Q: What does r2SCAN+rVV10 give for a freestanding HfO2 thin film with (111) surfaces and 5 cation layers derived from the cubic P-43m structure (at -3% biaxial strain, bare, held to its symmetry) (remark: not checked against measurements)?
A: The bulk energy change from the unstrained monoclinic (P21/c) phase to the parent crystal at the slab's strain is 200.2 meV per cation.

Task: estimate the r²SCAN result for an O atom (bonded to 2 In, 1 Ga and 1 Zn at 1.88 to 2.37 Å) in amorphous In-Ga-Zn oxide (In:Ga:Zn = 4:2:3) (defect-free, quenched sample 3) (remark: such values missed their lab check; a learned potential made the glass).
Answer: ¹⁷O quadrupole coupling C_Q (eQV_zz/h) -2.10 MHz and asymmetry parameter of the nuclear quadrupole interaction 0.68